Calculated properties

Within r²SCAN+U+rVV10, MnPoBr6 (Fdd2) is found to have a formation energy per atom of -0.80 eV per atom.
Ag2CuSbS3 (Cc) was studied in r²SCAN+rVV10, where its cell volume per atom equals 20.9 Å³ per atom.
the Sc-Mn-Ir compound Sc2Mn3Ir (P63/mmc) was studied in r²SCAN, where its formation energy per atom equals -0.45 eV per atom.
potassium palladium selenide (K2Pd3Se4) (Fddd) (NSP calculation) was studied in r²SCAN+rVV10, where its formation energy per atom equals -0.79 eV per atom.
Within r²SCAN, LiNpO3 (Cmcm) is found to have a shear modulus μ of 67 GPa and a tensile modulus of 174 GPa.
Nb3SeI6 (Cm) was studied in r²SCAN+rVV10, where its cell volume per atom equals 31.1 Å³ per atom.
LiMnVI6 (P312) was studied in r²SCAN+U+rVV10, where its density equals 4.95 g cm⁻³ and its energy relative to the most stable decomposition products equals 42 meV per atom.
Within r²SCAN+rVV10, potassium technetium bromide (K2TcBr6) (Fm-3m) is found to have a theoretical band-gap energy of 1.70 eV.
Within r²SCANh, LuBiO3 (R3c) is found to have a formation energy per atom of -2.52 eV per atom.
Within HSE06, LiLaTi2O6 (R32) is found to have a theoretical band-gap energy of 3.82 eV.
Within r²SCAN+rVV10, Bi4O5Se (P2/c) is found to have a formation energy per atom of -1.20 eV per atom.
Within r²SCAN, LuCl3 (C2/m) is found to have an electronic dielectric permittivity εel (r2SCAN meta-GGA) of 2.75.
Within HSEsol, Ba3GeCl2 (Pnma) is found to have a formation energy per atom of -1.65 eV per atom.
AgMgScF6 (Imma) was studied in r²SCAN, where its formation energy per atom equals -3.38 eV per atom.
Ta2Cr3Fe (R-3m) was studied in PBEsol, where its largest local moment equals 0.82 Bohr magnetons, its Js equals 0.19 T, its unsigned degree of spin polarisation at EF equals 27 % and its ferromagnetic stabilization energy relative to the lowest competing magnetic order equals 7 meV per magnetic atom.
Rb4TeBr2 (I4/mmm) was studied in r²SCAN, where its cell volume per atom equals 43.0 Å³ per atom.